Relaxed structures from a DFT study of Mo substituting for Co at the coincidence interface of Si-terminated CoSi2(111) with Ru(0001)

They can include metastable forms and reference structures, such as a clean host or a free molecule. Learned potentials proposed many of the starting structures, and made any amorphous part.

A slab (Co34MoRu52Si70), relaxed in r2SCAN with the first 34 atoms held:
157
Lattice="9.3964 3.255 0 -7.5171 6.51 0 0 0 34.78" pbc="T T F"
Ru 3.912 2.855 12.574
Ru 2.38 4.944 12.574
Ru 4.955 5.226 12.574
Ru -1.651 2.217 12.725
Ru 1.214 2.445 12.683
Ru 6.659 3.095 12.683
Ru -4.788 6.826 12.725
Ru 0.772 7.237 12.725
Ru 3.374 7.486 12.683
Ru -3.25 4.467 12.837
Ru -0.377 4.727 12.837
Ru -2.039 7.086 12.837
Ru 9.387 3.257 13.3
Si -0.111 2.362 14.631
Si -5.432 5.419 14.631
Si -1.889 5.427 14.641
Si -0.124 8.499 14.631
Si 3.792 1.951 14.658
Si 1.656 5.5 14.658
Si 5.798 5.575 14.658
Co 3.749 4.342 14.96
Co 1.771 1.116 15.12
Co 7.531 4.242 15.12
Co 1.944 7.668 15.12
Co -3.706 4.341 15.526
Co -0.04 4.396 15.526
Co -1.921 7.544 15.526
Si 1.897 3.27 16.08
Si 5.603 3.274 16.08
Si 9.387 3.257 16.092
Si 3.747 6.482 16.08
Si -1.857 3.215 16.226
Si -3.821 6.505 16.226
Si 0.011 6.56 16.226
Ru 1.297 0.908 6.505
Ru -3.039 2.941 6.517
Ru -0.306 3.17 6.52
Ru 2.449 3.412 6.504
Ru 5.206 3.676 6.503
Ru 7.95 3.931 6.504
Ru -4.63 5.182 6.52
Ru -1.886 5.424 6.523
Ru 0.841 5.671 6.517
Ru 3.6 5.932 6.504
Ru -3.463 7.665 6.517
Ru -0.722 7.922 6.519
Ru 2.006 8.181 6.504
Ru -1.592 2.255 8.539
Ru 1.123 2.482 8.517
Ru 3.912 2.736 8.514
Ru 6.674 2.993 8.517
Ru 9.387 3.256 8.533
Ru 2.28 5.003 8.514
Ru 5.059 5.282 8.514
Ru -4.779 6.754 8.539
Ru 0.709 7.266 8.539
Ru 3.455 7.546 8.518
Ru -3.184 4.533 8.562
Ru -0.466 4.749 8.563
Ru -2.012 6.995 8.561
Ru 2.43 3.393 10.542
Ru 5.231 3.674 10.542
Ru 3.588 5.96 10.542
Ru -3.04 2.961 10.634
Ru 0.824 5.664 10.635
Ru -3.448 7.659 10.634
Ru 1.267 0.893 10.66
Ru -0.296 3.167 10.681
Ru 7.978 3.916 10.661
Ru -4.642 5.178 10.681
Ru -1.888 5.428 10.723
Ru -0.728 7.937 10.682
Ru 2.003 8.217 10.66
Si 3.748 4.344 17.514
Si 1.849 1.098 17.562
Si 7.512 4.319 17.562
Si 1.892 7.61 17.562
Si -3.766 4.337 17.754
Si -0.007 4.344 17.753
Si -1.893 7.601 17.753
Co 1.915 3.243 18.365
Co 5.616 3.311 18.367
Co 9.391 3.256 18.359
Co 3.716 6.479 18.372
Co -1.882 3.207 18.476
Co -3.811 6.531 18.472
Co 0.029 6.54 18.468
Si 0.029 2.154 19.191
Si 3.767 2.195 19.197
Si -5.675 5.4 19.191
Si -1.89 5.425 19.204
Si 1.88 5.399 19.202
Si 5.602 5.435 19.218
Si -0.015 8.723 19.166
Si 0.005 0.001 20.691
Si 1.874 3.251 20.702
Si 5.628 3.276 20.703
Si 3.742 6.509 20.71
Si -1.883 3.242 20.765
Si -3.774 6.508 20.759
Si -0.006 6.508 20.752
Co 0.013 2.153 21.494
Co 3.746 2.18 21.483
Co -5.653 5.417 21.494
Co -1.891 5.414 21.486
Co 1.869 5.411 21.496
Co 5.616 5.438 21.521
Co 0.002 8.699 21.451
Si -0.013 4.324 22.248
Si 7.51 4.344 22.249
Si -1.883 7.601 22.189
Si 1.865 7.59 22.244
Si 1.885 1.076 22.285
Si -3.773 4.348 22.293
Si 3.746 4.337 22.256
Si 0.019 8.694 23.747
Si 0.01 2.137 23.808
Si 3.754 2.175 23.784
Si -5.658 5.419 23.804
Si -1.898 5.43 23.777
Si 1.861 5.412 23.793
Si 5.627 5.458 23.824
Co -0.035 4.32 24.542
Co -1.856 7.614 24.452
Co 1.92 1.062 24.619
Co 3.741 4.347 24.564
Co 7.506 4.326 24.555
Co -3.764 4.393 24.629
Co 1.856 7.581 24.552
Si -1.907 3.231 25.346
Si 1.858 3.251 25.335
Si 5.611 3.28 25.304
Si -0.005 6.472 25.306
Si 3.747 6.532 25.339
Si 1.88 9.75 25.345
Si -3.698 6.546 25.482
Si -1.747 7.683 26.619
Si -0.09 4.307 26.827
Si 1.779 7.549 26.847
Si 1.938 1.08 26.94
Si 7.459 4.222 26.861
Si 3.687 4.378 26.853
Si -3.745 4.383 26.951
Co -1.923 3.087 27.622
Co 1.771 3.315 27.607
Co 3.699 6.562 27.613
Co 1.9 9.695 27.628
Co 5.517 3.134 27.666
Co -0.192 6.475 27.667
Mo -3.347 6.758 28.102
Si -0.015 2.106 28.229
Si 5.555 5.356 28.243
Si 1.789 5.468 28.247
Si 0.013 8.673 28.293
Si -5.523 5.494 28.366
Si 3.523 2.535 28.574
Si -1.725 5.025 28.559

A slab (Co34MoRu52Si70), relaxed in r2SCAN with the first 34 atoms held:
157
Lattice="9.3964 3.255 0 -7.5171 6.51 0 0 0 34.78" pbc="T T F"
Ru 3.912 2.855 12.574
Ru 2.38 4.944 12.574
Ru 4.955 5.226 12.574
Ru -1.651 2.217 12.725
Ru 1.214 2.445 12.683
Ru 6.659 3.095 12.683
Ru -4.788 6.826 12.725
Ru 0.772 7.237 12.725
Ru 3.374 7.486 12.683
Ru -3.25 4.467 12.837
Ru -0.377 4.727 12.837
Ru -2.039 7.086 12.837
Ru 9.387 3.257 13.3
Si -0.111 2.362 14.631
Si -5.432 5.419 14.631
Si -1.889 5.427 14.641
Si -0.124 8.499 14.631
Si 3.792 1.951 14.658
Si 1.656 5.5 14.658
Si 5.798 5.575 14.658
Co 3.749 4.342 14.96
Co 1.771 1.116 15.12
Co 7.531 4.242 15.12
Co 1.944 7.668 15.12
Co -3.706 4.341 15.526
Co -0.04 4.396 15.526
Co -1.921 7.544 15.526
Si 1.897 3.27 16.08
Si 5.603 3.274 16.08
Si 9.387 3.257 16.092
Si 3.747 6.482 16.08
Si -1.857 3.215 16.226
Si -3.821 6.505 16.226
Si 0.011 6.56 16.226
Ru 1.297 0.908 6.505
Ru -3.039 2.942 6.517
Ru -0.306 3.17 6.52
Ru 2.448 3.412 6.504
Ru 5.206 3.676 6.503
Ru 7.95 3.932 6.504
Ru -4.631 5.183 6.52
Ru -1.886 5.425 6.523
Ru 0.841 5.671 6.517
Ru 3.6 5.933 6.504
Ru -3.463 7.665 6.517
Ru -0.722 7.923 6.518
Ru 2.006 8.181 6.504
Ru -1.592 2.255 8.539
Ru 1.123 2.482 8.517
Ru 3.912 2.736 8.514
Ru 6.673 2.993 8.517
Ru 9.387 3.256 8.533
Ru 2.28 5.003 8.514
Ru 5.059 5.282 8.514
Ru -4.779 6.754 8.539
Ru 0.709 7.266 8.539
Ru 3.455 7.546 8.518
Ru -3.184 4.534 8.562
Ru -0.466 4.75 8.562
Ru -2.012 6.995 8.561
Ru 2.43 3.394 10.542
Ru 5.231 3.674 10.542
Ru 3.588 5.96 10.542
Ru -3.04 2.961 10.634
Ru 0.824 5.664 10.634
Ru -3.448 7.659 10.634
Ru 1.266 0.893 10.66
Ru -0.296 3.168 10.681
Ru 7.978 3.916 10.661
Ru -4.642 5.178 10.681
Ru -1.888 5.429 10.723
Ru -0.728 7.937 10.682
Ru 2.003 8.217 10.661
Si 3.75 4.342 17.512
Si 1.848 1.098 17.563
Si 7.509 4.32 17.562
Si 1.889 7.61 17.563
Si -3.766 4.338 17.754
Si -0.008 4.348 17.753
Si -1.892 7.601 17.754
Co 1.916 3.244 18.364
Co 5.616 3.307 18.368
Co 9.384 3.257 18.355
Co 3.716 6.475 18.368
Co -1.884 3.212 18.473
Co -3.81 6.532 18.471
Co 0.027 6.541 18.475
Si 0.026 2.157 19.176
Si 3.767 2.195 19.201
Si -5.681 5.402 19.17
Si -1.89 5.428 19.214
Si 1.878 5.399 19.2
Si 5.603 5.432 19.215
Si -0.019 8.722 19.186
Si 1.875 3.254 20.698
Si 5.632 3.274 20.705
Si 9.379 3.255 20.686
Si 3.747 6.502 20.706
Si -1.896 3.259 20.761
Si -3.768 6.519 20.758
Si -0.011 6.516 20.763
Co -0.011 2.166 21.466
Co 3.762 2.191 21.493
Co -5.66 5.418 21.456
Co -1.895 5.429 21.506
Co 1.872 5.415 21.493
Co 5.627 5.428 21.519
Co -0.017 8.697 21.485
Si 1.871 1.083 22.202
Si -0.012 4.332 22.247
Si 1.863 7.595 22.236
Si -3.784 4.345 22.261
Si 3.75 4.349 22.275
Si 7.514 4.343 22.28
Si -1.888 7.603 22.268
Si -0.003 2.171 23.771
Si 3.77 2.209 23.789
Si -5.674 5.43 23.76
Si -1.903 5.425 23.799
Si 1.863 5.421 23.788
Si 5.654 5.418 23.823
Si -0.025 8.673 23.794
Co 1.891 1.108 24.477
Co -0.017 4.334 24.549
Co 1.849 7.586 24.536
Co 7.562 4.312 24.612
Co -3.801 4.355 24.565
Co 3.753 4.369 24.593
Co -1.906 7.598 24.583
Si -1.892 3.245 25.319
Si 1.867 3.283 25.331
Si 5.637 3.264 25.35
Si -3.77 6.513 25.34
Si -0.044 6.494 25.333
Si -7.455 6.481 25.401
Si 3.728 6.527 25.368
Si 1.949 1.182 26.681
Si -3.796 4.337 26.826
Si -0.029 4.307 26.848
Si 1.755 7.496 26.79
Si 7.642 4.274 26.92
Si 3.73 4.381 26.901
Si -1.937 7.599 26.896
Co -1.925 3.237 27.589
Co 5.664 3.303 27.621
Co -0.088 6.469 27.637
Co 1.857 3.204 27.67
Co -3.898 6.539 27.701
Co 3.646 6.596 27.719
Mo -7.019 6.292 27.975
Si 3.822 2.256 28.285
Si -1.972 5.397 28.264
Si 1.794 5.358 28.3
Si 5.591 5.469 28.252
Si -0.025 8.679 28.328
Si -0.115 2.217 28.383
Si -5.018 5.059 28.902

A slab (Co34MoRu52Si70), relaxed in r2SCAN with the first 34 atoms held:
157
Lattice="9.3964 3.255 0 -7.5171 6.51 0 0 0 34.78" pbc="T T F"
Ru 3.912 2.855 12.574
Ru 2.38 4.944 12.574
Ru 4.955 5.226 12.574
Ru -1.651 2.217 12.725
Ru 1.214 2.445 12.683
Ru 6.659 3.095 12.683
Ru -4.788 6.826 12.725
Ru 0.772 7.237 12.725
Ru 3.374 7.486 12.683
Ru -3.25 4.467 12.837
Ru -0.377 4.727 12.837
Ru -2.039 7.086 12.837
Ru 9.387 3.257 13.3
Si -0.111 2.362 14.631
Si -5.432 5.419 14.631
Si -1.889 5.427 14.641
Si -0.124 8.499 14.631
Si 3.792 1.951 14.658
Si 1.656 5.5 14.658
Si 5.798 5.575 14.658
Co 3.749 4.342 14.96
Co 1.771 1.116 15.12
Co 7.531 4.242 15.12
Co 1.944 7.668 15.12
Co -3.706 4.341 15.526
Co -0.04 4.396 15.526
Co -1.921 7.544 15.526
Si 1.897 3.27 16.08
Si 5.603 3.274 16.08
Si 9.387 3.257 16.092
Si 3.747 6.482 16.08
Si -1.857 3.215 16.226
Si -3.821 6.505 16.226
Si 0.011 6.56 16.226
Ru 1.298 0.908 6.505
Ru -3.039 2.942 6.517
Ru -0.306 3.17 6.52
Ru 2.449 3.412 6.503
Ru 5.206 3.676 6.503
Ru 7.95 3.931 6.504
Ru -4.631 5.182 6.52
Ru -1.886 5.424 6.523
Ru 0.841 5.671 6.517
Ru 3.6 5.933 6.504
Ru -3.463 7.665 6.517
Ru -0.722 7.922 6.518
Ru 2.006 8.181 6.504
Ru -1.592 2.255 8.539
Ru 1.123 2.482 8.517
Ru 3.912 2.736 8.513
Ru 6.674 2.993 8.516
Ru 9.387 3.256 8.533
Ru 2.28 5.003 8.514
Ru 5.059 5.282 8.514
Ru -4.779 6.754 8.539
Ru 0.709 7.266 8.539
Ru 3.455 7.546 8.518
Ru -3.184 4.534 8.562
Ru -0.466 4.75 8.562
Ru -2.012 6.995 8.561
Ru 2.43 3.393 10.542
Ru 5.231 3.674 10.542
Ru 3.588 5.96 10.542
Ru -3.04 2.961 10.634
Ru 0.824 5.664 10.634
Ru -3.448 7.659 10.634
Ru 1.266 0.893 10.66
Ru -0.296 3.168 10.681
Ru 7.978 3.916 10.661
Ru -4.642 5.178 10.682
Ru -1.888 5.428 10.723
Ru -0.728 7.937 10.682
Ru 2.003 8.217 10.661
Si 3.75 4.343 17.513
Si 1.851 1.095 17.56
Si 7.512 4.319 17.562
Si 1.891 7.611 17.559
Si -3.765 4.338 17.754
Si -0.005 4.346 17.755
Si -1.89 7.599 17.755
Co 1.919 3.24 18.364
Co 5.618 3.308 18.367
Co 9.388 3.257 18.354
Co 3.714 6.477 18.366
Co -1.884 3.213 18.474
Co -3.807 6.53 18.472
Co 0.032 6.54 18.475
Si 0.028 2.157 19.18
Si 3.771 2.195 19.201
Si -5.678 5.402 19.17
Si -1.887 5.429 19.219
Si 1.882 5.394 19.2
Si 5.6 5.433 19.209
Si -0.017 8.723 19.18
Si 1.884 3.252 20.7
Si 5.635 3.27 20.705
Si 9.39 3.258 20.68
Si 3.747 6.502 20.698
Si -1.88 3.253 20.762
Si -3.758 6.511 20.754
Si -0.012 6.508 20.763
Co 0.006 2.162 21.479
Co 3.764 2.177 21.495
Co -5.652 5.419 21.459
Co -1.89 5.418 21.516
Co 1.874 5.413 21.495
Co 5.627 5.437 21.512
Co -0.003 8.695 21.476
Si 1.883 1.096 22.253
Si -3.764 4.338 22.29
Si -0.003 4.331 22.265
Si 3.754 4.34 22.258
Si 7.511 4.349 22.256
Si -1.876 7.598 22.259
Si 1.858 7.579 22.252
Si -5.659 5.424 23.683
Si 0.031 2.183 23.77
Si 3.775 2.169 23.788
Si -1.882 5.403 23.808
Si 1.866 5.403 23.791
Si 5.648 5.435 23.81
Si 0.005 8.668 23.766
Co 1.909 1.089 24.565
Co -0.004 4.326 24.579
Co 3.767 4.314 24.563
Co -3.801 4.364 24.632
Co 7.518 4.353 24.576
Co -1.843 7.595 24.57
Co 1.872 7.564 24.564
Si 9.315 3.299 25.203
Si -1.879 3.258 25.348
Si 1.89 3.254 25.348
Si 5.646 3.253 25.347
Si 3.73 6.37 25.357
Si 0.004 6.481 25.357
Si -3.642 6.591 25.364
Mo -5.7 5.459 26.209
Si 1.966 1.209 26.945
Si -3.61 4.261 26.933
Si 0.027 4.334 26.881
Si 3.789 4.318 26.899
Si 7.595 4.3 26.891
Si 1.797 7.456 26.934
Si -1.847 7.573 26.895
Co 5.705 3.261 27.643
Co -1.825 3.187 27.673
Co 1.919 3.229 27.69
Co -3.701 6.495 27.724
Co 0.025 6.491 27.703
Co 3.777 6.477 27.718
Si 3.87 2.185 28.317
Si 0.034 2.276 28.347
Si 1.91 5.346 28.347
Si -1.816 5.385 28.345
Si 5.651 5.39 28.301
Si -0.078 8.623 28.319
Si -5.118 5.124 28.752

A slab (Co35Ru52Si70), relaxed in r2SCAN with the first 34 atoms held:
157
Lattice="9.3964 3.255 0 -7.5171 6.51 0 0 0 34.78" pbc="T T F"
Ru 3.912 2.855 12.574
Ru 2.38 4.944 12.574
Ru 4.955 5.226 12.574
Ru -1.651 2.217 12.725
Ru 1.214 2.445 12.683
Ru 6.659 3.095 12.683
Ru -4.788 6.826 12.725
Ru 0.772 7.237 12.725
Ru 3.374 7.486 12.683
Ru -3.25 4.467 12.837
Ru -0.377 4.727 12.837
Ru -2.039 7.086 12.837
Ru 9.387 3.257 13.3
Si -0.111 2.362 14.631
Si -5.432 5.419 14.631
Si -1.889 5.427 14.641
Si -0.124 8.499 14.631
Si 3.792 1.951 14.658
Si 1.656 5.5 14.658
Si 5.798 5.575 14.658
Co 3.749 4.342 14.96
Co 1.771 1.116 15.12
Co 7.531 4.242 15.12
Co 1.944 7.668 15.12
Co -3.706 4.341 15.526
Co -0.04 4.396 15.526
Co -1.921 7.544 15.526
Si 1.897 3.27 16.08
Si 5.603 3.274 16.08
Si 9.387 3.257 16.092
Si 3.747 6.482 16.08
Si -1.857 3.215 16.226
Si -3.821 6.505 16.226
Si 0.011 6.56 16.226
Ru 1.298 0.908 6.505
Ru -3.039 2.942 6.517
Ru -0.306 3.17 6.52
Ru 2.449 3.412 6.504
Ru 5.206 3.676 6.503
Ru 7.95 3.931 6.504
Ru -4.631 5.182 6.52
Ru -1.886 5.425 6.523
Ru 0.841 5.671 6.517
Ru 3.6 5.933 6.504
Ru -3.463 7.665 6.517
Ru -0.722 7.922 6.518
Ru 2.006 8.181 6.504
Ru -1.592 2.255 8.539
Ru 1.123 2.482 8.517
Ru 3.912 2.736 8.513
Ru 6.674 2.993 8.517
Ru 9.387 3.256 8.533
Ru 2.28 5.003 8.514
Ru 5.059 5.282 8.514
Ru -4.779 6.754 8.539
Ru 0.709 7.266 8.539
Ru 3.455 7.546 8.518
Ru -3.184 4.534 8.562
Ru -0.466 4.75 8.562
Ru -2.012 6.995 8.561
Ru 2.43 3.394 10.542
Ru 5.231 3.674 10.542
Ru 3.588 5.96 10.542
Ru -3.04 2.961 10.634
Ru 0.824 5.664 10.634
Ru -3.448 7.659 10.634
Ru 1.266 0.893 10.66
Ru -0.296 3.167 10.681
Ru 7.978 3.916 10.661
Ru -4.642 5.178 10.681
Ru -1.888 5.428 10.723
Ru -0.728 7.937 10.682
Ru 2.003 8.217 10.661
Si 3.748 4.34 17.512
Si 1.849 1.099 17.561
Si 7.507 4.321 17.563
Si 1.889 7.609 17.561
Si -3.764 4.337 17.753
Si -0.007 4.346 17.754
Si -1.889 7.599 17.754
Co 1.916 3.243 18.367
Co 5.615 3.306 18.369
Co 9.383 3.258 18.354
Co 3.716 6.472 18.364
Co -1.884 3.211 18.474
Co -3.808 6.533 18.471
Co 0.031 6.54 18.475
Si -5.679 5.398 19.149
Si 0.027 2.157 19.184
Si 3.768 2.195 19.206
Si -1.887 5.427 19.216
Si 1.882 5.397 19.208
Si 5.602 5.43 19.211
Si -0.017 8.723 19.18
Si 1.88 3.258 20.704
Si 5.634 3.264 20.708
Si 9.388 3.26 20.681
Si 3.748 6.502 20.698
Si -1.875 3.25 20.76
Si -3.758 6.512 20.755
Si -0.01 6.507 20.761
Co -5.653 5.422 21.427
Co 0.01 2.161 21.486
Co 3.754 2.175 21.503
Co -1.888 5.419 21.513
Co 1.875 5.421 21.509
Co 5.63 5.432 21.511
Co 0.002 8.69 21.477
Si 3.755 4.339 22.249
Si 1.879 1.081 22.256
Si -3.772 4.34 22.262
Si -0.001 4.331 22.255
Si 7.513 4.344 22.259
Si -1.877 7.6 22.25
Si 1.872 7.592 22.255
Si -5.647 5.419 23.667
Si 3.754 2.14 23.799
Si 0.018 2.171 23.777
Si -1.887 5.412 23.802
Si 1.868 5.432 23.803
Si 5.631 5.431 23.808
Si 0.017 8.69 23.77
Co 3.747 4.298 24.541
Co -1.832 7.603 24.547
Co 1.871 1.012 24.596
Co -0.006 4.329 24.561
Co -3.828 4.375 24.601
Co 7.512 4.362 24.574
Co 1.921 7.631 24.595
Si 1.878 3.231 25.329
Si -1.901 3.272 25.342
Si 5.633 3.258 25.332
Si 9.327 3.291 25.282
Si 3.744 6.406 25.302
Si 0.015 6.499 25.337
Si -3.669 6.558 25.306
Co -5.704 5.458 26.126
Si 1.878 1.133 26.891
Si -3.68 4.291 26.895
Si 0.004 4.34 26.862
Si 3.758 4.341 26.86
Si 7.586 4.305 26.891
Si -1.88 7.589 26.858
Si 1.81 7.569 26.885
Co -1.856 3.207 27.647
Co 1.897 3.219 27.643
Co 5.664 3.283 27.628
Co -3.808 6.488 27.584
Co 3.718 6.57 27.579
Co 0.006 6.519 27.655
Si 3.818 2.174 28.248
Si 5.591 5.448 28.243
Si 0.008 2.24 28.3
Si -1.879 5.411 28.271
Si 1.887 5.375 28.266
Si -0.088 8.652 28.284
Si -5.401 5.286 28.572

A slab (Co34MoRu52Si70), relaxed in r2SCAN with the first 34 atoms held:
157
Lattice="9.3964 3.255 0 -7.5171 6.51 0 0 0 34.78" pbc="T T F"
Ru 3.912 2.855 12.574
Ru 2.38 4.944 12.574
Ru 4.955 5.226 12.574
Ru -1.651 2.217 12.725
Ru 1.214 2.445 12.683
Ru 6.659 3.095 12.683
Ru -4.788 6.826 12.725
Ru 0.772 7.237 12.725
Ru 3.374 7.486 12.683
Ru -3.25 4.467 12.837
Ru -0.377 4.727 12.837
Ru -2.039 7.086 12.837
Ru 9.387 3.257 13.3
Si -0.111 2.362 14.631
Si -5.432 5.419 14.631
Si -1.889 5.427 14.641
Si -0.124 8.499 14.631
Si 3.792 1.951 14.658
Si 1.656 5.5 14.658
Si 5.798 5.575 14.658
Co 3.749 4.342 14.96
Co 1.771 1.116 15.12
Co 7.531 4.242 15.12
Co 1.944 7.668 15.12
Co -3.706 4.341 15.526
Co -0.04 4.396 15.526
Co -1.921 7.544 15.526
Si 1.897 3.27 16.08
Si 5.603 3.274 16.08
Si 9.387 3.257 16.092
Si 3.747 6.482 16.08
Si -1.857 3.215 16.226
Si -3.821 6.505 16.226
Si 0.011 6.56 16.226
Mo 3.765 4.334 4.887
Ru 2.309 3.34 6.4
Ru 5.347 3.595 6.402
Ru 3.586 6.087 6.402
Ru 1.312 0.911 6.511
Ru -3.028 2.951 6.495
Ru -0.322 3.168 6.52
Ru 7.939 3.947 6.509
Ru -4.631 5.199 6.522
Ru -1.892 5.427 6.515
Ru 0.821 5.672 6.496
Ru -3.456 7.651 6.494
Ru -0.711 7.913 6.521
Ru 1.999 8.166 6.51
Ru -1.6 2.249 8.545
Ru 3.906 2.762 8.491
Ru 9.387 3.255 8.545
Ru 2.302 4.993 8.495
Ru 5.037 5.265 8.491
Ru -4.78 6.765 8.543
Ru 0.718 7.26 8.544
Ru 1.093 2.459 8.57
Ru 6.711 2.981 8.574
Ru -3.19 4.54 8.551
Ru -0.472 4.743 8.552
Ru -2.005 6.996 8.551
Ru 3.448 7.583 8.573
Ru 2.436 3.397 10.533
Ru 5.223 3.679 10.532
Ru 3.588 5.952 10.533
Ru -3.052 2.959 10.625
Ru 0.83 5.655 10.626
Ru -3.445 7.671 10.624
Ru 1.264 0.884 10.679
Ru -0.309 3.18 10.688
Ru 7.987 3.919 10.681
Ru -4.625 5.183 10.688
Ru -1.89 5.428 10.715
Ru -0.733 7.919 10.69
Ru 1.996 8.225 10.68
Si 3.748 4.343 17.514
Si 1.848 1.099 17.562
Si 7.508 4.319 17.563
Si 1.89 7.611 17.563
Si -3.767 4.34 17.753
Si -0.008 4.347 17.753
Si -1.893 7.599 17.753
Co 1.916 3.245 18.366
Co 5.614 3.305 18.367
Co 9.386 3.257 18.355
Co 3.714 6.478 18.367
Co -1.885 3.21 18.472
Co -3.812 6.533 18.472
Co 0.03 6.54 18.473
Si 0.028 2.157 19.178
Si 3.766 2.194 19.207
Si -5.679 5.402 19.178
Si -1.889 5.427 19.209
Si 1.88 5.4 19.206
Si 5.601 5.432 19.207
Si -0.017 8.722 19.178
Si 1.876 3.257 20.706
Si 5.627 3.264 20.706
Si 9.387 3.258 20.686
Si 3.745 6.509 20.706
Si -1.888 3.257 20.759
Si -3.77 6.513 20.759
Si -0.008 6.516 20.759
Co 0 2.164 21.471
Co 3.75 2.178 21.502
Co -5.659 5.423 21.472
Co -1.889 5.428 21.494
Co 1.873 5.423 21.501
Co 5.623 5.426 21.503
Co -0.008 8.695 21.472
Si -3.776 4.343 22.249
Si -0.007 4.335 22.248
Si -1.886 7.603 22.25
Si 1.871 1.082 22.253
Si 3.748 4.342 22.251
Si 7.509 4.345 22.255
Si 1.865 7.597 22.254
Si 0.002 2.175 23.767
Si 3.738 2.163 23.804
Si -5.649 5.416 23.767
Si -1.889 5.427 23.791
Si 1.868 5.439 23.804
Si 5.642 5.42 23.806
Si -0.018 8.69 23.767
Co 3.75 4.341 24.547
Co 1.856 1.063 24.568
Co -3.774 4.344 24.55
Co -0.01 4.334 24.55
Co 7.537 4.339 24.571
Co -1.882 7.6 24.551
Co 1.858 7.619 24.569
Si -1.896 3.265 25.327
Si 1.88 3.251 25.32
Si 5.629 3.265 25.321
Si 9.389 3.253 25.335
Si -3.755 6.512 25.326
Si -0.013 6.498 25.328
Si 3.742 6.503 25.32
Si -3.758 4.333 26.843
Si -0.008 4.352 26.843
Si -1.9 7.59 26.843
Si 1.84 1.05 26.851
Si 3.75 4.339 26.85
Si 7.553 4.335 26.853
Si 1.853 7.643 26.855
Co -1.891 3.226 27.623
Co 1.886 3.188 27.613
Co 5.68 3.302 27.614
Co -3.794 6.527 27.622
Co 0.017 6.522 27.622
Co 3.684 6.528 27.612
Si 3.821 2.201 28.251
Si -0.006 2.296 28.274
Si 1.861 5.349 28.25
Si -5.542 5.359 28.271
Si -1.89 5.426 28.263
Si 5.568 5.473 28.253
Si -0.119 8.618 28.276
